r2SCAN + Kubo-Greenwood on PBEsol geometries predicts that randomly distributed substitutional Cu on Ni sites in AlNi in Pm3̄m, no. 221 (c = 25.0/100 per lattice site, or 50% relative to Ni sites only, static ions, directional average) has an electrical resistivity in the T → 0 limit of 7.6 uOhm cm and a ratio of residual resistivity ρ0 to defect content of 0.30 μΩ cm per % of sites. PBEsol + Kubo-Greenwood gives randomly located carbon interstitial defects (C_i) in CoSi in P2₁3, no. 198 (6.2 per 100 host sites, ferromagnetic initial configuration, static lattice, directionally averaged, two-current model) (remark: not checked against measurements; spin mixing could raise it; unreliable and perhaps mostly an artifact, as the method gives even the perfect crystal a sizable resistivity; the host has few or slow carriers, so it may be off severalfold; the interstitials may not be on their most stable site; another site could change it twofold or more; a cell changed shape, which a film might not allow; not fully relaxed) an electrical resistivity in the T → 0 limit of 368 uOhm cm and a ratio of residual resistivity ρ0 to defect content of 59 μΩ cm per % of sites. LDA + Kubo-Greenwood on PBEsol geometries predicts that randomly distributed substitutional Cl on Cu sites in AlCu in C2/m, no. 12 (c = 6.0/100 per lattice site, or 12% relative to Cu sites only, static ions, directional average) (remark: the lattice partly rebuilt itself on relaxing) has an electrical resistivity in the T → 0 limit of 97.1 uOhm cm and a ratio of residual resistivity ρ0 to defect content of 16 μΩ cm per % of sites. LDA + Kubo-Greenwood on PBEsol geometries gives randomly distributed substitutional Re on Al sites in ScAl₃ in Pm3̄m, no. 221 (c = 2.9/100 per lattice site, or 4% relative to Al sites only, static ions, directional average) an electrical resistivity in the T → 0 limit of 72.4 uOhm cm and a ratio of residual resistivity ρ0 to defect content of 25 μΩ cm per % of sites.